Compound  System  Theory  Remark  Result
amorphous InGaZnO₄ quenched at 3 K/ps  O atom (bonded to 2 Ga and 1 Zn; 3.11 Å from the defect) at an O vacancy (charge 0; the missing O was bonded to 1 Ga and 3 Zn; nearest metals Ga at 1.6 Å, Zn at 1.8 Å, Zn at 1.8 Å, Zn at 3.1 Å and Ga at 3.4 Å)  HSE06 on r²SCAN geometries  such values missed their lab check; a learned potential made the glass; the sign means little, as η is near 1  ¹⁷O quadrupole coupling constant (C_Q) 5.34 MHz
alpha-quartz SiO₂  complex of a C atom occupying a Si lattice site and a H interstitial (C_Si–Hᵢ), charge -1, C1 symmetry, local vibrational mode: the 2nd highest of 6, a bend or wag of H across its bond to C  r2SCAN meta-GGA  -  harmonic isotopic shift Δν relative to ¹²C on ¹³C labeling of the defect's C atom -2.9 cm^-1; harmonic isotopic shift on replacing ¹⁶O with ¹⁸O at a site 1.41 Å from the defect's C -2.0 cm^-1